DFT results

Calculations on Ta2B (I4/mcm) with rev-vdW-DF2 (remark: has imaginary modes) yield a minimum B-B distance of 2.438 Å, a d$_{min}$(B-Ta) of 2.474 Å and a minimum Ta-Ta distance of 2.733 Å.
With rev-vdW-DF2, we obtain for Ni3B (Pnma) a minimum B-B distance of 3.069 Å, a d$_{min}$(B-Ni) of 2.015 Å and a minimum Ni-Ni distance of 2.450 Å.
With rev-vdW-DF2, we obtain for α-boron suboxide a minimum B-B distance of 1.690 Å, a d$_{min}$(B-O) of 1.493 Å and a minimum O-O distance of 2.978 Å.
With rev-vdW-DF2, we obtain for CrB-type vanadium monoboride (Cmcm) a minimum B-B distance of 1.787 Å, a d$_{min}$(B-V) of 2.227 Å and a minimum V-V distance of 2.677 Å.
With rev-vdW-DF2, we obtain for rhombohedral boron subnitride B$_{13}$N$_{2}$ (remark: has imaginary modes) a minimum B-B distance of 1.715 Å, a d$_{min}$(B-N) of 1.428 Å and a minimum N-N distance of 2.857 Å.
With r²SCAN, we obtain for the (11-23)[1-100] symmetric tilt grain boundary in AlB2-type TiB2 a minimum B-B distance of 1.71 Å, a closest B-Ti approach of 2.16 Å and a minimum Ti-Ti distance of 2.87 Å.